Relaxed structures from a DFT study of interstitial O near the interface of amorphous ZrO2 on amorphous SiO2

They can include metastable forms and reference structures, such as a clean host or a free molecule. Learned potentials proposed many of the starting structures, and made any amorphous part.

A periodic cell (O151Si35Zr40, charge -2), relaxed in r2SCAN:
226
Lattice="11 0 0 0 11 0 0 0 24.5741" pbc="T T T"
O 7.029 3.719 0.068
Si 7.972 2.383 0.189
Zr 8.117 7.413 0.17
Zr 3.324 10.804 0.207
O 1.3 3.241 0.511
O 0.815 8.708 0.629
O 7.005 1.281 0.933
Zr 4.361 7.608 0.929
O 9.307 2.795 1.041
Zr 10.676 4.639 1.144
O 1.624 0.33 1.233
O 8.771 5.777 1.316
O 6.288 8.028 1.271
Zr 10.796 10.42 1.413
O 9.046 8.704 1.552
Zr 7.27 10.1 1.565
O 3.952 0.944 1.857
O 3.437 9.291 1.893
O 9.015 0.194 2.022
Zr 2.213 2.164 2.134
O 0.724 5.882 2.203
O 3.441 6.728 2.486
O 4.135 3.388 2.554
Zr 5.643 1.994 2.751
O 0.184 1.52 2.907
O 7.359 3.069 2.945
Zr 7.855 5.059 3.005
O 5.786 10.844 2.951
Zr 9.256 1.991 3.115
O 0.22 9.306 3.11
O 9.792 4.205 3.184
Zr 1.605 7.694 3.207
O 7.55 9.27 3.426
O 1.54 3.56 3.457
O 5.923 5.54 3.479
Zr 3.671 10.471 3.534
Zr 3.966 5.114 3.718
Zr 9.396 8.421 3.744
O 2.567 1.09 3.985
O 8.219 6.718 4.122
O 10.944 7.141 4.272
O 8.168 0.736 4.397
Zr 0.292 5.109 4.442
O 2.741 8.799 4.507
O 5.442 1.722 4.729
O 2.203 6.027 4.665
Zr 6.637 10.292 4.916
Zr 1.126 2.11 5.043
O 9.97 2.468 5.199
O 4.619 10.282 5.28
O 3.86 3.879 5.385
O 7.461 4.487 5.462
O 6.16 8.349 5.501
O 0.251 0.274 5.555
O 4.591 6.322 5.615
Zr 6.664 6.385 5.563
O 9.134 9.252 5.605
O 1.271 3.939 5.923
O 10.089 5.267 6.015
Zr 9.218 0.548 6.117
Zr 4.18 8.423 6.233
Zr 4.454 2.21 6.444
Zr 8.945 3.803 6.576
O 2.347 1.555 6.735
Zr 2.762 5.201 6.652
O 7.314 10.772 6.785
Zr 1.073 10.373 7.125
O 7.907 6.936 7.2
O 8.422 1.932 7.303
O 0.424 8.356 7.271
O 2.908 9.732 7.393
O 3.132 7.07 7.498
O 4.868 0.579 7.644
Zr 9.339 8.435 7.559
O 5.907 2.895 7.732
O 10.035 10.512 7.748
O 3.399 3.686 8.026
O 1.213 5.588 8.048
O 5.125 8.707 8.043
O 0.07 3.055 8.216
Zr 6.786 1.002 8.366
O 5.732 5.743 8.382
O 8.824 4.341 8.577
Zr 1.851 2.282 8.706
Zr 1.595 7.5 8.803
O 1.096 0.389 8.859
Zr 7.701 6.014 9.099
O 8.447 9.311 9.124
Zr 4.015 10.405 9.124
O 9.743 6.747 9.226
Zr 10.82 4.716 9.301
Zr 5.071 4.004 9.421
Zr 4.838 7.395 9.532
O 3.44 1.4 9.696
O 6.008 10.514 9.713
O 8.409 1.101 9.792
O 3.101 8.559 9.753
O 0.338 8.942 9.81
Zr 10.125 10.691 9.891
O 3.678 5.823 10.089
O 6.844 7.467 10.136
O 5.971 2.229 10.257
O 6.885 4.579 10.367
O 1.394 3.612 10.473
O 1.001 6.268 10.515
Zr 8.014 2.885 10.738
Zr 7.263 9.372 10.908
O 9.832 3.816 11.027
Zr 10.43 7.667 11.15
O 10.813 1.032 11.164
O 3.981 3.72 11.261
O 5.091 8.45 11.427
O 9.353 9.404 11.415
O 3.836 10.677 11.499
Zr 4.241 1.734 11.623
Zr 2.531 5.15 11.624
O 8.9 6.55 11.941
Zr 0.222 2.681 12.061
O 7.181 10.846 12.249
Si 4.205 9.389 12.39
O 2.344 1.928 12.54
O 7.975 2.333 12.607
O 0.541 7.412 12.774
O 7.248 8.176 13.079
Si 7.03 1.131 13.189
O 5.496 1.651 13.152
O 3.438 5.949 13.243
O 2.913 8.751 13.154
O 0.957 4.378 13.272
Si 8.348 6.993 13.37
O 5.186 9.755 13.666
O 0.272 1.898 13.95
Si 1.808 1.447 14.012
O 7.662 5.807 14.232
O 1.957 10.881 14.227
Si 0.087 7.455 14.307
O 9.478 7.686 14.318
Si 6.196 8.653 14.259
Si 2.264 9.35 14.516
O 9.618 4.177 14.619
Si 4.318 6.07 14.576
O 5.382 7.305 14.585
O 7.519 0.821 14.707
Si 0.224 4.542 14.737
O 5.035 4.622 14.809
O 0.896 8.657 15.006
O 2.748 2.171 15.102
O 0.411 6.105 15.114
Si 8.328 4.837 15.348
O 7.11 9.302 15.441
O 3.303 9.232 15.751
Si 7.694 10.771 15.893
O 7.197 3.83 15.954
O 3.536 6.338 16
O 0.673 3.8 16.107
Si 5.58 3.895 16.151
O 4.964 2.418 16.412
Si 3.421 1.969 16.549
O 9.225 10.821 16.458
O 8.866 5.721 16.599
O 3.22 0.473 17.08
O 0.349 1.328 17.076
O 6.816 0.211 17.18
Si 3.382 9.892 17.21
Si 0.932 2.841 17.367
O 5.022 4.74 17.44
Si 4.309 6.209 17.423
O 2.537 2.842 17.596
O 5.586 7.189 17.619
Si 10.028 0.568 17.655
O 4.813 9.662 17.864
Si 8.966 5.734 18.2
O 2.367 9.146 18.223
Si 6.186 10.305 18.338
O 9.166 1.718 18.437
O 3.263 6.611 18.593
O 10.323 6.463 18.677
O 7.096 9.021 18.726
O 0.23 3.317 18.754
O 8.796 4.248 18.785
O 10.389 10.498 18.817
O 7.789 6.543 18.884
Si 6.54 7.505 18.885
Si 9.709 3.021 19.25
Si 2.642 7.953 19.295
O 5.968 0.207 19.645
O 1.256 7.581 19.959
Si 10.718 7.184 20.07
O 5.835 7.217 20.306
Si 9.879 10.144 20.319
O 9.875 8.532 20.41
O 3.612 8.488 20.493
O 8.396 10.712 20.62
Si 6.99 0.467 20.86
O 9.614 2.858 20.866
O 7.169 2.058 20.97
O 10.521 6.136 21.291
Si 4.682 7.619 21.36
O 10.868 10.854 21.387
Si 8.298 2.842 21.825
O 3.895 6.317 21.907
O 7.771 4.323 22.181
O 6.297 10.935 22.207
O 5.411 8.488 22.531
O 0.954 1.85 22.782
O 1.051 7.515 22.844
Si 0.389 0.31 22.85
O 2.6 4.103 22.918
O 5.205 4.28 22.856
Si 10.701 6.564 22.852
Si 3.855 5.16 23.068
O 8.478 2.042 23.233
O 1.675 10.258 23.168
O 9.467 7.462 23.325
Si 6.16 9.738 23.261
Si 6.691 4.676 23.359
Si 2.009 2.765 23.649
O 10.831 5.304 23.848
O 6.8 6.205 23.779
Si 1.586 8.676 23.802
O 7.554 9.389 24.002
O 10.394 0.02 24.058
O 3.183 1.734 24.071
O 3.187 8.627 24.062
O 3.899 5.922 24.483
O 5.294 10.252 24.54

A periodic cell (O151Si35Zr40, charge -2), relaxed in r2SCAN:
226
Lattice="11 0 0 0 11 0 0 0 24.5741" pbc="T T T"
O 7.114 3.706 0.077
Zr 8.135 7.389 0.111
Si 8.063 2.362 0.183
Zr 3.342 10.798 0.206
O 1.363 3.254 0.548
O 0.785 8.747 0.498
O 7.082 1.21 0.821
Zr 4.377 7.612 0.935
O 9.405 2.781 1.024
O 1.646 0.338 1.218
Zr 10.699 4.642 1.158
O 6.31 8.005 1.234
O 8.863 5.802 1.285
O 9.082 8.739 1.423
Zr 10.836 10.406 1.366
Zr 7.309 10.114 1.492
O 3.977 0.905 1.868
O 3.44 9.266 1.917
O 9.066 0.175 2.043
Zr 2.238 2.142 2.18
O 0.65 5.936 2.353
O 4.139 3.356 2.549
O 3.452 6.694 2.496
Zr 5.668 1.953 2.713
O 7.411 2.954 2.765
O 5.867 10.822 2.938
O 0.238 1.488 2.966
Zr 7.848 4.959 2.951
O 0.284 9.149 3.002
O 9.86 4.156 3.147
Zr 9.308 1.954 3.174
Zr 1.7 7.646 3.299
O 7.607 9.203 3.336
O 1.569 3.566 3.49
O 5.927 5.497 3.459
Zr 9.405 8.334 3.505
Zr 3.744 10.455 3.554
Zr 3.97 5.061 3.743
O 2.611 1.063 4.023
O 8.348 6.659 4.08
O 8.238 0.653 4.446
Zr 0.288 5.061 4.45
O 2.797 8.785 4.533
O 10.954 7.167 4.58
O 5.449 1.756 4.671
O 2.204 6.007 4.678
O 7.77 4.337 4.91
Zr 6.753 10.117 4.917
Zr 1.145 2.091 5.102
O 10.005 2.442 5.231
O 4.758 10.208 5.24
O 3.814 3.833 5.393
O 6.198 8.186 5.412
O 9.338 9.145 5.401
Zr 6.734 6.192 5.54
O 0.32 0.231 5.638
O 4.613 6.21 5.661
O 1.207 3.976 5.941
Zr 9.281 0.45 6.172
O 10.031 5.367 6.176
Zr 4.249 8.334 6.233
Zr 4.453 2.147 6.383
Zr 9.902 7.421 6.489
Zr 8.736 3.76 6.59
O 2.419 1.624 6.725
Zr 2.782 5.198 6.718
O 7.418 10.611 6.81
O 7.101 4.941 7.115
O 8.035 7.181 7.075
O 8.35 1.885 7.235
O 2.977 9.761 7.186
Zr 1.079 10.184 7.154
O 0.567 8.199 7.347
O 4.919 0.474 7.542
O 3.12 7.064 7.547
O 5.88 2.722 7.739
O 10.1 10.539 7.885
O 5.13 8.697 7.997
O 3.402 3.703 8.051
O 1.229 5.534 8.131
Zr 6.793 0.871 8.337
O 0.123 2.872 8.26
Zr 1.92 2.254 8.726
O 8.882 4.148 8.673
O 5.394 5.74 8.717
Zr 7.64 5.945 8.845
O 1.532 0.2 8.865
Zr 3.864 10.49 8.981
Zr 1.691 7.363 9.091
O 9.667 6.515 9.229
Zr 10.806 4.608 9.321
Zr 5.139 3.819 9.38
Zr 4.83 7.472 9.548
O 8.471 0.974 9.733
O 3.644 1.534 9.682
O 3.11 8.744 9.698
O 5.988 10.429 9.718
O 6.902 7.57 9.942
O 0.375 8.828 9.921
Zr 10.242 10.651 9.88
O 6.091 2.143 10.31
O 6.948 4.514 10.251
O 3.237 6.281 10.266
O 1.444 3.55 10.486
Zr 8.097 2.855 10.596
O 0.768 6.116 10.657
O 9.021 9.269 10.813
Zr 10.209 7.508 11.027
O 0.025 0.973 11.076
O 9.887 3.772 11.07
Zr 7.002 9.359 11.077
O 4.05 3.829 11.176
O 5.04 8.428 11.52
O 3.85 10.744 11.554
Zr 4.291 1.783 11.654
Zr 2.486 5.133 11.674
Zr 0.248 2.645 12.053
O 8.79 6.563 12.136
Si 4.129 9.425 12.425
O 7.242 10.839 12.356
O 8.121 2.305 12.517
O 2.416 2.017 12.577
O 0.277 7.726 12.705
O 5.597 1.748 13.134
Si 7.128 1.211 13.186
O 0.931 4.382 13.221
O 7.15 8.213 13.203
O 2.846 8.757 13.166
O 3.393 5.934 13.305
Si 8.267 7.058 13.547
O 5.107 9.805 13.704
O 0.297 1.877 13.935
Si 1.851 1.5 14.028
O 2.034 10.937 14.221
Si 10.975 7.606 14.264
Si 6.088 8.717 14.367
O 9.573 4.191 14.513
O 7.608 5.893 14.457
O 9.374 7.816 14.469
Si 2.227 9.391 14.53
Si 4.257 6.082 14.639
O 7.556 0.927 14.733
Si 0.167 4.615 14.654
O 5.277 7.365 14.692
O 5.029 4.66 14.873
O 0.351 6.192 14.938
O 0.84 8.742 15.015
O 2.748 2.253 15.127
Si 8.342 4.792 15.391
O 7.012 9.421 15.509
O 3.257 9.263 15.771
Si 7.685 10.871 15.92
O 7.185 3.82 16.013
O 0.648 3.9 16.029
O 3.427 6.3 16.041
Si 5.569 3.936 16.218
O 4.912 2.476 16.515
O 9.227 10.878 16.461
Si 3.358 2.037 16.599
O 9.091 5.49 16.641
O 3.062 0.538 17.091
O 0.294 1.449 17.065
O 6.875 0.349 17.236
Si 3.343 9.966 17.212
Si 0.864 2.971 17.32
O 5.051 4.834 17.492
Si 4.195 6.225 17.468
O 2.464 2.951 17.601
Si 9.995 0.665 17.657
O 5.325 7.366 17.684
O 4.812 9.88 17.786
Si 8.941 5.754 18.211
O 2.409 9.15 18.243
Si 6.176 10.433 18.348
O 9.123 1.83 18.415
O 7.656 6.625 18.487
O 3.111 6.533 18.635
O 0.132 3.494 18.674
O 10.232 6.563 18.722
O 7.014 9.1 18.738
Si 6.454 7.582 18.819
O 10.358 10.601 18.827
O 8.695 4.367 18.995
Si 9.662 3.115 19.259
Si 2.618 7.943 19.307
O 5.942 0.304 19.671
O 1.207 7.698 19.977
Si 10.682 7.259 20.102
O 5.921 7.186 20.295
Si 9.858 10.218 20.327
O 9.834 8.605 20.439
O 3.659 8.428 20.463
O 8.373 10.775 20.629
Si 6.97 0.528 20.886
O 9.661 2.85 20.863
O 7.178 2.113 21.008
O 10.532 6.164 21.287
Si 4.742 7.579 21.334
O 10.865 10.919 21.381
Si 8.355 2.858 21.832
O 3.975 6.273 21.893
O 7.835 4.34 22.195
O 6.27 10.966 22.217
O 5.433 8.486 22.495
Si 0.422 0.349 22.836
O 0.992 1.885 22.798
Si 10.765 6.567 22.849
O 1.118 7.511 22.782
O 2.648 4.102 22.935
O 5.249 4.234 22.893
Si 3.912 5.143 23.077
O 1.715 10.288 23.105
O 8.567 2.049 23.221
Si 6.162 9.737 23.238
O 9.521 7.455 23.313
Si 6.739 4.647 23.366
Si 2.057 2.773 23.678
Si 1.62 8.703 23.724
O 6.812 6.184 23.76
O 10.927 5.326 23.864
O 7.566 9.376 23.946
O 10.431 0.057 24.047
O 3.227 1.724 24.074
O 3.208 8.646 24.053
O 3.939 5.932 24.477
O 5.311 10.221 24.542

A periodic cell (O151Si35Zr40), relaxed in r2SCAN:
226
Lattice="11 0 0 0 11 0 0 0 24.5741" pbc="T T T"
O 7.069 3.756 0.077
Zr 8.058 7.406 0.088
Si 8.024 2.434 0.193
Zr 3.283 10.801 0.278
O 0.766 8.724 0.467
O 1.228 3.343 0.559
O 7.063 1.307 0.919
Zr 4.327 7.609 0.96
O 9.335 2.876 1.079
Zr 10.65 4.729 1.204
O 6.246 8.017 1.218
O 1.581 0.332 1.296
Zr 10.787 10.354 1.264
O 9.061 8.781 1.368
O 8.734 5.917 1.471
Zr 7.288 10.142 1.473
O 3.985 0.902 1.906
O 9.081 0.211 2.001
O 3.359 9.284 1.997
Zr 2.267 2.211 2.099
O 0.605 6.035 2.37
O 4.192 3.378 2.49
O 3.434 6.731 2.562
Zr 5.694 1.984 2.73
O 0.264 1.725 2.997
O 7.41 3.053 2.976
O 0.218 9.179 2.976
O 5.869 10.822 2.95
Zr 9.301 1.996 3.112
Zr 7.85 5.044 3.151
O 9.832 4.234 3.252
Zr 1.687 7.758 3.338
O 7.549 9.123 3.262
O 1.748 3.719 3.442
Zr 9.368 8.278 3.413
O 5.909 5.453 3.646
Zr 3.743 10.528 3.581
Zr 3.866 5.023 3.718
O 2.581 1.107 3.976
O 8.316 6.661 4.326
O 8.197 0.669 4.362
Zr 0.326 5.162 4.455
O 10.922 7.251 4.56
O 5.348 1.722 4.665
O 2.182 6.083 4.725
O 2.665 8.919 4.674
Zr 6.757 10.07 4.868
Zr 1.141 2.114 5.022
O 9.985 2.433 5.223
O 9.187 9.184 5.273
O 4.763 10.179 5.269
O 3.856 3.882 5.42
O 7.619 4.388 5.45
O 6.214 8.157 5.513
O 0.268 0.243 5.582
Zr 6.538 6.171 5.703
O 4.487 6.294 5.679
O 1.233 3.962 5.895
Zr 9.216 0.461 6.043
O 10.15 5.423 6.177
Zr 4.21 8.378 6.26
Zr 4.469 2.182 6.428
Zr 9.746 7.514 6.439
O 2.406 1.584 6.678
Zr 9.056 3.717 6.654
Zr 2.772 5.187 6.717
O 7.339 10.717 6.718
Zr 1.079 10.13 7.009
O 7.994 6.642 7.153
O 0.596 8.137 7.185
O 8.467 1.856 7.27
O 2.939 9.753 7.425
O 3.207 7.032 7.612
O 4.91 0.558 7.659
O 5.955 2.874 7.675
O 9.889 10.148 7.706
O 3.413 3.627 8.037
O 5.164 8.699 8.014
O 9.129 8.928 7.953
O 0.06 3.051 8.113
O 1.266 5.53 8.141
Zr 6.82 0.957 8.312
O 5.778 5.706 8.271
O 0.833 0.37 8.569
Zr 1.822 2.191 8.619
O 8.802 4.184 8.636
Zr 1.661 7.426 8.927
Zr 7.785 5.989 9.09
Zr 4.086 10.333 9.121
Zr 5.107 3.968 9.372
Zr 10.848 4.607 9.373
O 9.791 6.456 9.414
Zr 4.895 7.322 9.47
O 8.47 1.011 9.74
O 3.296 1.216 9.671
O 6.123 10.411 9.713
O 3.19 8.512 9.78
O 0.417 8.884 9.833
Zr 10.176 10.64 9.818
O 6.938 7.554 9.97
O 3.749 5.763 10.081
O 5.975 2.149 10.164
O 6.88 4.567 10.35
O 1.407 3.495 10.425
O 1.067 6.215 10.638
Zr 8 2.845 10.681
O 9.101 9.24 10.947
O 9.856 3.655 11.033
O 10.973 0.845 11.098
Zr 10.403 7.583 11.116
Zr 7.079 9.324 11.147
O 4.004 3.611 11.174
O 5.118 8.287 11.469
O 3.927 10.554 11.459
Zr 4.218 1.642 11.579
Zr 2.582 5.035 11.622
Zr 0.263 2.542 12.036
O 8.945 6.559 12.124
O 7.291 10.861 12.334
Si 4.2 9.265 12.392
O 2.378 1.846 12.526
O 7.928 2.363 12.572
O 0.412 7.743 12.784
O 5.468 1.605 13.095
Si 7.023 1.173 13.222
O 0.98 4.283 13.165
O 3.464 5.874 13.204
O 7.266 8.178 13.198
O 2.939 8.652 13.196
Si 8.387 7.018 13.544
O 5.211 9.713 13.613
O 0.293 1.788 13.904
Si 1.843 1.375 14.013
O 2.009 10.811 14.203
Si 0.081 7.54 14.338
Si 6.16 8.639 14.349
O 7.691 5.849 14.412
O 9.612 4.12 14.468
O 9.478 7.764 14.497
Si 0.212 4.514 14.615
Si 4.307 6.017 14.569
O 5.345 7.282 14.611
Si 2.332 9.298 14.568
O 7.452 0.887 14.753
O 5.055 4.589 14.797
O 0.424 6.082 14.904
O 2.755 2.151 15.078
O 0.994 8.602 15.131
Si 8.386 4.728 15.361
O 7.03 9.357 15.511
O 3.422 9.256 15.763
O 3.455 6.266 15.947
Si 7.642 10.831 15.94
O 0.672 3.798 15.986
O 7.204 3.769 15.955
Si 5.587 3.887 16.163
O 4.92 2.434 16.458
O 9.184 10.881 16.458
Si 3.371 1.979 16.561
O 9.123 5.407 16.627
O 3.084 0.485 17.069
O 0.291 1.39 17.067
O 6.796 0.283 17.235
Si 3.362 9.918 17.235
Si 0.875 2.908 17.308
O 5.065 4.809 17.413
Si 4.197 6.194 17.395
O 2.478 2.894 17.562
O 5.304 7.353 17.635
Si 9.981 0.629 17.661
O 4.749 9.837 17.985
Si 8.911 5.7 18.191
O 2.348 9.067 18.159
O 7.59 6.533 18.416
Si 6.169 10.382 18.4
O 9.133 1.788 18.452
O 3.099 6.476 18.553
O 0.143 3.458 18.653
O 10.166 6.548 18.726
O 7.03 9.045 18.726
Si 6.433 7.537 18.782
O 10.331 10.538 18.807
O 8.696 4.323 18.998
Si 2.587 7.874 19.239
Si 9.681 3.087 19.268
O 6.001 0.276 19.711
O 1.199 7.588 19.939
Si 10.66 7.222 20.097
O 5.893 7.164 20.268
Si 9.883 10.195 20.328
O 3.616 8.386 20.399
O 9.867 8.588 20.473
O 8.415 10.756 20.702
Si 7.017 0.529 20.919
O 9.693 2.861 20.887
O 7.22 2.115 21.015
O 10.483 6.155 21.312
Si 4.713 7.591 21.293
O 10.939 10.922 21.327
Si 8.376 2.878 21.84
O 3.952 6.312 21.927
O 7.824 4.352 22.194
O 6.288 0.029 22.264
O 5.382 8.55 22.439
Si 0.448 0.368 22.788
O 1.017 1.904 22.792
O 1.084 7.534 22.757
O 5.212 4.246 22.881
Si 10.704 6.624 22.851
O 2.606 4.144 22.971
Si 3.889 5.168 23.088
O 1.74 10.315 23.125
Si 6.1 9.772 23.229
O 8.565 2.094 23.261
Si 6.704 4.662 23.336
O 9.467 7.524 23.314
Si 1.98 2.845 23.721
O 6.783 6.206 23.712
Si 1.616 8.708 23.698
O 10.819 5.421 23.933
O 10.427 0.068 23.974
O 7.494 9.391 23.968
O 3.189 8.653 24.094
O 3.106 1.843 24.333
O 3.928 5.932 24.511
O 5.256 10.275 24.541

A periodic cell (O151Si35Zr40), relaxed in r2SCAN:
226
Lattice="11 0 0 0 11 0 0 0 24.5741" pbc="T T T"
Si 8.022 2.376 0.231
O 7.094 3.761 0.213
Zr 3.288 10.725 0.283
O 0.761 8.651 0.419
O 1.265 3.254 0.534
O 7.046 1.254 0.926
Zr 4.364 7.566 0.95
O 9.341 2.817 1.093
Zr 10.723 4.669 1.106
O 8.852 5.793 1.136
O 6.289 8.003 1.244
Zr 10.779 10.269 1.236
O 1.563 0.258 1.292
O 9.055 8.7 1.377
Zr 7.283 10.081 1.512
O 3.97 0.81 1.918
O 9.096 0.157 2.003
O 3.375 9.215 1.976
Zr 2.261 2.118 2.109
O 0.599 5.978 2.323
O 4.157 3.266 2.433
O 3.432 6.669 2.521
Zr 5.679 1.912 2.743
Zr 7.831 4.918 2.66
O 0.287 1.698 3.044
O 7.423 2.95 3.005
O 0.225 9.104 2.956
O 5.879 10.781 2.969
Zr 9.315 1.92 3.167
O 9.773 4.213 3.162
Zr 1.71 7.684 3.31
O 7.606 9.138 3.322
O 1.784 3.707 3.396
O 5.882 5.301 3.376
Zr 9.389 8.227 3.449
Zr 3.757 4.911 3.63
Zr 3.732 10.449 3.603
O 8.214 6.492 3.888
O 2.598 1.06 4.004
O 8.273 0.58 4.428
Zr 0.276 5.085 4.396
O 10.896 7.162 4.556
O 2.732 8.817 4.609
O 5.384 1.705 4.687
O 2.137 6.026 4.665
Zr 6.777 10.074 4.925
Zr 1.155 2.066 5.072
O 9.991 2.427 5.239
Zr 6.495 6.148 5.213
O 4.776 10.156 5.274
O 3.837 3.86 5.376
O 9.245 9.013 5.365
O 4.492 6.27 5.539
O 6.242 8.144 5.488
O 0.324 0.22 5.669
O 7.41 4.399 5.677
O 1.21 3.946 5.867
O 10.094 5.377 6.111
Zr 9.268 0.405 6.184
Zr 4.248 8.348 6.281
Zr 4.487 2.199 6.434
Zr 9.888 7.419 6.522
Zr 8.957 3.692 6.642
O 2.443 1.636 6.719
Zr 2.754 5.192 6.676
O 7.383 10.643 6.793
O 7.923 6.513 6.955
Zr 1.048 10.146 7.185
O 8.426 1.846 7.28
O 0.601 8.108 7.29
O 2.97 9.769 7.323
O 4.947 0.544 7.604
O 3.177 7.022 7.554
O 5.962 2.85 7.727
O 8.107 7.809 7.653
O 9.999 10.347 7.822
O 3.448 3.709 8.023
O 1.246 5.501 8.127
O 5.156 8.693 8.052
O 0.069 2.963 8.172
Zr 6.83 0.934 8.355
O 5.688 5.755 8.487
O 8.801 4.234 8.592
Zr 1.878 2.252 8.677
O 1.188 0.308 8.821
Zr 7.731 6.046 9.077
Zr 1.734 7.338 9.058
Zr 4.015 10.418 9.068
O 9.767 6.479 9.331
Zr 5.168 3.925 9.36
Zr 10.818 4.605 9.356
Zr 4.871 7.403 9.563
O 3.5 1.407 9.66
O 3.162 8.654 9.739
O 6.072 10.432 9.734
O 8.482 1.025 9.764
Zr 10.234 10.681 9.832
O 0.427 8.837 9.85
O 3.409 6.075 10.13
O 6.89 7.516 10.14
O 6.042 2.169 10.224
O 1.418 3.52 10.449
O 6.949 4.567 10.351
Zr 8.034 2.847 10.712
O 0.907 6.153 10.678
O 9.055 9.259 10.799
O 9.861 3.728 11.039
O 4.046 3.762 11.144
Zr 10.34 7.576 11.086
O 10.946 0.928 11.156
Zr 7.053 9.371 11.16
O 5.058 8.399 11.509
O 3.875 10.681 11.5
Zr 4.233 1.748 11.611
Zr 2.53 5.087 11.667
Zr 0.247 2.614 12.068
O 8.88 6.601 12.124
Si 4.152 9.388 12.424
O 7.306 10.882 12.377
O 2.394 1.977 12.561
O 8.003 2.375 12.61
O 0.35 7.786 12.759
O 5.513 1.684 13.1
Si 7.055 1.213 13.246
O 0.97 4.365 13.2
O 3.442 5.934 13.237
O 7.212 8.226 13.21
O 2.886 8.739 13.197
Si 8.33 7.06 13.545
O 5.166 9.795 13.661
O 0.3 1.873 13.944
Si 1.851 1.475 14.039
O 2.025 10.911 14.212
Si 0.029 7.606 14.319
O 7.653 5.883 14.418
Si 6.123 8.708 14.37
O 9.603 4.178 14.468
O 9.425 7.81 14.488
Si 0.196 4.592 14.645
Si 4.285 6.074 14.599
Si 2.275 9.381 14.565
O 5.312 7.35 14.652
O 7.448 0.941 14.787
O 5.037 4.644 14.824
O 0.395 6.166 14.924
O 2.758 2.239 15.115
O 0.912 8.71 15.092
Si 8.364 4.764 15.355
O 7.017 9.415 15.527
O 3.345 9.295 15.773
O 7.189 3.803 15.958
O 0.653 3.879 16.024
O 3.434 6.306 15.981
Si 7.661 10.875 15.957
Si 5.575 3.931 16.181
O 9.214 10.93 16.442
O 4.916 2.477 16.495
Si 3.363 2.038 16.597
O 9.108 5.429 16.622
O 3.063 0.541 17.093
O 0.292 1.452 17.092
Si 3.357 9.974 17.234
O 6.87 0.327 17.287
Si 0.867 2.974 17.337
O 5.059 4.851 17.438
Si 4.178 6.226 17.425
O 2.47 2.957 17.595
Si 9.981 0.677 17.667
O 5.277 7.39 17.679
O 4.789 9.896 17.888
Si 8.911 5.736 18.18
O 2.394 9.129 18.213
O 7.596 6.582 18.395
Si 6.179 10.418 18.406
O 9.132 1.833 18.467
O 3.073 6.502 18.58
O 0.136 3.506 18.691
O 10.178 6.589 18.678
Si 6.429 7.559 18.801
O 7.009 9.073 18.773
O 10.304 10.566 18.803
O 8.695 4.375 19.02
Si 9.67 3.13 19.292
Si 2.595 7.91 19.266
O 5.968 0.302 19.721
O 1.178 7.683 19.931
Si 10.654 7.254 20.058
O 5.917 7.143 20.285
Si 9.852 10.201 20.316
O 3.63 8.361 20.447
O 9.812 8.59 20.448
O 8.396 10.789 20.707
Si 6.988 0.548 20.928
O 9.662 2.886 20.912
O 7.186 2.137 21.044
O 10.52 6.138 21.235
Si 4.737 7.551 21.316
O 10.932 10.886 21.318
Si 8.353 2.879 21.872
O 4.009 6.245 21.937
O 6.26 0.021 22.265
O 7.835 4.349 22.297
O 5.415 8.51 22.459
O 1.147 7.48 22.701
Si 0.46 0.313 22.774
O 1.039 1.844 22.77
Si 10.784 6.549 22.78
O 2.65 4.064 22.956
O 5.241 4.178 22.967
Si 3.91 5.109 23.105
O 1.748 10.256 23.106
Si 6.11 9.759 23.23
O 8.517 2.069 23.282
O 9.539 7.441 23.259
Si 6.71 4.646 23.434
Si 2.022 2.761 23.699
Si 1.639 8.649 23.667
O 10.957 5.33 23.825
O 6.734 6.194 23.792
O 7.524 9.396 23.943
O 10.433 0.022 23.959
O 3.208 8.598 24.082
O 3.134 1.744 24.304
O 3.912 5.884 24.52
Zr 8.109 7.434 24.564
O 5.269 10.219 24.555
